## gas-phase reaction MoOF4 + Si(OCH3)(OSiH3)3 → MoO(CH3O)F3 + SiF(OSiH3)3, second reactant: a molecular model of a methoxy group; surface modeled: silica
ωB97M-V//ωB97X-D3(BJ) results
remark: not checked against measurements
Gibbs energy of reaction at 400 °C and 1 bar: -38.9 kJ/mol